Calculated properties

Co5Ir3P4 in P-4m2
functional: DFT-r2SCAN
E_form: -0.45 eV atom⁻¹